DFT results

Ba6ZnHg2In3 (No. 71)
functional: DFT-HSE06
ΔE_f: -0.44 eV/atom

MoPAs (110) (No. 12), thickness t = 8.9 Å
functional: HSE12
calculated band gap: 0.00 eV

Mg3Ru3Ga2B (No. 157), Pb_Mg, substituted fraction x = 1/9
functional: DFT-HSE06
average DOS within approximately ±0.4 eV of the Fermi level: 0.206 states/eV per atom

FrLuSe2, film, in (11-20) orientation,, approximately 8 Å thick, indexed in the ordered unit cell, with Rb on the outermost Fr sites
functional: DFT-HSE06
calculated minimum direct band gap: 2.799 eV

Ge3SeTe2 (P3m1), (11-20) surface, 10.2 Å film
functional: DFT-HSE06
CBM depth below vacuum: 4.03 eV

VNbO4 (100) (No. 113), thickness t = 7.0 Å
functional: DFT-PBEsol
work function: 5.24 eV

Pd2CdIn5 (No. 38)
functional: AM05
remark: doubtful: it includes the strain energy of another functional's geometry
enthalpy of mixing ΔH_mix from the Cmcm end members PdIn3 and PdCd3: -6.507 meV atom⁻¹

MgHgTe2 (No. 31)
functional: DFT-r2SCAN
cell volume per atom: 34.6 Å3/atom

NaLi2AsO4 (010) (No. 31), thickness t = 10.4 Å
functional: DFT-PBEsol
CBM depth below vacuum: 2.24 eV

MgLaRhSi2 (100) (No. 119), thickness t = 8.2 Å
functional: vdW-DF-cx
work function: 3.07 eV

La3Pd4 (No. 148), Ba_La, substituted fraction x = 1/12
functional: DFT-r2SCAN
ΔE_sub: 0.89 eV

D024 TiPt3, Re_Pt (site 1 of 2), substituted fraction x = 1/24
functional: DFT-r2SCAN
remark: doubtful: the average over energy may be far from the value at the Fermi level itself, and can even change the other way
average DOS within approximately ±0.4 eV of the Fermi level: 0.473 states/eV per atom

Ti2NiB2 (P4/mbm), Mn substituting for Ni, 1 in 8
functional: DFT-PBEsol
average DOS within approximately ±0.4 eV of the Fermi level: 0.614 states/eV per atom

CrCo5 (010) (No. 8), thickness t = 4.9 Å
functional: MACE-MPA-0 (machine-learned potential)
surface energy γ: 2.59 J m⁻²

MgZrAl (10-10) (No. 189), thickness t = 6.8 Å
functional: DFT-r2SCAN
average DOS within approximately ±0.2 eV of the Fermi level: 1.009 states/eV per atom

V4SbSe8 (No. 119), H_i^0, 26 atoms/cell
functional: DFT-HSE06
net spin magnetization integrated over the cell: 9.369 Bohr magnetons
maximum spin magnetic moment on a single atom: 1.757 Bohr magnetons

BaSr2InO (P4/mmm), neutral Sr vacancy, 30-atom cell, from the pure elements
functional: BLYP
remark: doubtful: it includes the strain energy of another functional's geometry
defect formation enthalpy ΔH_f: 0.82 eV

NpAsS (100) (No. 129), thickness t = 3.8 Å
functional: SOGGA
total magnetic moment per atom: 1.29 μ_B/atom

Sc6Au5Ga (C2/m), neutral N interstitial, 36-atom cell, from the pure elements
functional: PET-OMat-S (machine-learned potential)
defect formation enthalpy ΔH_f: -1.33 eV

In2GaAlAs4 (No. 156), Cd_In (site 1 of 2), substituted fraction x = 1/8
functional: PBEsol+D3(BJ)
remark: doubtful: it includes the strain energy of another functional's geometry
ΔE_sub: 0.69 eV

ScRuIn (No. 189)
functional: PET-MAD-S 1.6 (machine-learned potential)
incompressibility: 115 GPa

AuAg4, film, in (110) orientation,, roughly 9 Å in thickness, corresponding to a {210} face of the cubic parent
functional: DFT-PBEsol
work function: 4.33 eV

Au4In (100) (No. 87), thickness t = 6.6 Å
functional: DFT-PBEsol
work function: 4.77 eV

SrCaPd4In2 (P-6m2), neutral In vacancy, 32-atom cell
functional: HISS
average DOS within approximately ±0.4 eV of the Fermi level: 0.355 states/eV per atom